Simulation summary

r²SCAN ΔSCF on r²SCAN+rVV10 geometries run on clean Ru(0001) surface, C atom (bonded to 3 H and C; one of 8 alike) of intact adsorbed Hf(OiPr)4, adsorbed at an areal density of 0.63/nm² (remark: its lab check passed, but had no case like this) finished: C 1s binding energy (referenced to the Fermi level, calibrated to one measured line) = 284.49 eV